Calculated properties

Q: What does GGA-PBEsol give for the band of the bend of OH bonded to three La (the lower in wavenumber of 2 such; one mode per cell) at the reacting site before the step O-H* + SiMe3(NMe2) → O-SiMe3* + HNMe2 on hydroxyl-covered (0001) facet of hexagonal-phase La2O3 (10.0 OH/nm²) (cell area 1.2 nm²) (remark: not checked against measurements; one of several forms of this termination; rough, from few k-points)?
A: The infrared intensity (per cell, summed over both in-plane directions) is 110 km/mol.